Pd₂GeO₆ (C2/m, No. 12), ultrathin sheet, 2 layers by HLE16 => electron band mass 1.47 mₑ
CuK₂Rb₃P₂ (R3̄m, No. 166) by r2SCAN meta-GGA => electron band mass 0.26 mₑ
ordered W₀.₅Mo₀.₅S₀.₅Se₁.₅ (P2₁/m, No. 11), ultrathin sheet, 2 layers by TM => electron band mass 0.82 mₑ
CuI₂Br (P2₁/m, No. 11) by v2-sregTM => electron band mass 1.81 mₑ
AlSb (aluminium antimonide) (P4₂/mnm, No. 136) by HSE06 hybrid DFT => electron band mass 0.22 mₑ [lab value: AlSb (zincblende, F-43m): electron mass = 0.39 m_e]
ordered Mg₀.₂₅Hg₀.₂₅Zn₀.₅Te (I4̄2m, No. 121) by r2SCAN meta-GGA => electron band mass 0.12 mₑ
AgCrP₂S₆ (silver chromium thiophosphate) (P2/c, No. 13), ultrathin sheet, 2 layers by r2SCAN+rVV10 (remark: not the ground state) => electron band mass 1.15 mₑ
Ga₂AgAsSeS (C222₁, No. 20) by mTASK => electron band mass 0.15 mₑ
ordered RbNaCdTe₀.₅Se₁.₅ (Pm, No. 6) by mTASK => electron band mass 0.39 mₑ
Sr₃BaPBr₅ (Imm2, No. 44) by optB88-vdW => electron band mass 0.45 mₑ
ordered Cd₁.₅Hg₀.₅GeTe₄ (C2, No. 5) by r2SCAN meta-GGA => electron band mass 0.17 mₑ
SnHf₂S₄Se₂ (Cm, No. 8), ultrathin sheet, 2 layers by rev-vdW-DF2 => electron band mass 0.51 mₑ
ordered GeS₀.₅Te₀.₅ (Pmc2₁, No. 26), ultrathin sheet, 4 layers by rVV10 => electron band mass 0.19 mₑ
WSnCdO₆ (P4₂nm, No. 102) by DFT-LDA => electron band mass 0.73 mₑ
Ce₄S₅O₃ (P4̄3m, No. 215) by mTASK (remark: doubtful) => electron band mass 3.73 mₑ
Ag3AuHg2O8 (P-1) by r2SCAN meta-GGA => electron band mass 2.86 mₑ